{"compound": "InGa2BN4", "space_group": "Pm", "method": "DFT-PBEsol", "volume [Å³ per atom]": 10.8}